r²SCAN+rVV10//rev-vdW-DF2 predicts that the reaction Ru(Me-amd)2(CO)2* → Ru(Me-amd)(CO)2* + Me-amd* on Ru(0001) precovered with 1.3 Me-amd per nm² (1.59 nm² cell, Me-amd: N,N'-dimethylacetamidinate) (remark: the same calculation in rev-vdW-DF2 missed its lab check on clean surfaces' barriers; the search may have missed a lower arrangement of the layer; the clean surface was searched harder than the layer; it binds differently on the clean surface) has a transition-state energy relative to that on the clean surface, both referenced to the gas phase of 0.57 eV.

optB88-vdW on rev-vdW-DF2 geometries predicts that an ordered monolayer of the carboxylic acid C3H6O2 (R-COOH → RCOO* + ½ H2, R = ethyl) on clean Rh(111) (4.02 molecules per nm², 1 per cell) (remark: not checked against measurements) has an energy of reaction per attached molecule starting from the unfunctionalised substrate and the gas (negative if downhill) of -1.17 eV.